DFT results

Task: estimate the LDA on r2SCAN+rVV10 geometries result for a substrate-free HfO2 film with a thickness of 8 cation layers, cut parallel to the (101) plane of the polar Pca21 crystal (polar axis c, with 1 × (O replaced by 2 F) on each face per 36 Å² cell) (remark: not checked against measurements).
Answer: ΔE_bulk of the parent phase relative to the m-phase (P21/c) 48.6 meV per cation